pentahydrite (MgSO4·5H2O): calculated and measured properties

### Density
| source | value | notes |
|---|---|---|
| r2SCAN+rVV10 | 2 g/cm³ | calculated |
| r2SCAN+D3 | 1.99 g/cm³ | calculated |
| expt. | 1.904 g/cm³ | pentahydrite, X-ray |
| expt. | 1.896 g/cm³ | pentahydrite |
| expt. | 1.93 g/cm³ | pentahydrite |